DFT results

Q: What does r2SCAN give for KW2O6 in P4/mmm?
A: The density ρ is 7.26 g/cm³, the cohesive energy is 6.10 eV/atom and the DOS at EF is 0.16 per eV per atom.

Task: estimate the r²SCAN+D4 result for monoclinic GaTe₃Br₃ in C2/m (no spin).
Answer: mean atomic volume 37.5 Å³ per atom

Q: What does r2SCAN give for hexagonal YCo₃Ni₂ intermetallic in P6/mmm?
A: The net magnetization is 0.97 μB per atom.

Q: What does r2SCAN give for monoclinic Sr₂BiFeO₆ (strontium bismuth iron oxide) in P2₁/c?
A: The density ρ is 6.73 g/cm³, the energy relative to the most stable decomposition products is 22 meV per atom and the cohesive energy is 4.88 eV/atom.

Q: What does r2SCAN give for GdScTl in P63/mmc?
A: The density ρ is 8.54 g/cm³, the energy relative to the most stable decomposition products is 47 meV per atom, the cohesive energy is 3.71 eV/atom and the DOS at EF is 0.96 per eV per atom.

Q: What does r²SCAN+rVV10 give for MgSiSe3 in P42/mnm?
A: The formation enthalpy is -0.85 eV/atom.

Task: estimate the HSE06 result for zinc blende magnesium sulfide.
Answer: formation enthalpy -1.57 eV/atom
In the lab, MgS (Fm-3m) shows a formation enthalpy of -346 kJ/mol (298.15 K).

Task: estimate the r²SCANh result for lonsdaleite (C) in P63/mmc.
Answer: calculated lowest direct bandgap 6.02 eV and density ρ 3.55 g/cm³
Experiment gives C (diamond, Fd-3m) a smallest direct gap of 7.5 eV (approximate). Experiment gives C (phase not stated) a density of 3.52 g/cm³ (denser of two forms listed).